Simulation summary

r2SCAN+rVV10 predicts that Ta2CoRu5 [I4/mmm, tetragonal] (remark: doubtful: it includes the strain energy of another functional's geometry) has an E_mix (ref. TaCo3 and TaRu3, both Pm-3m) of 22.59 meV per atom.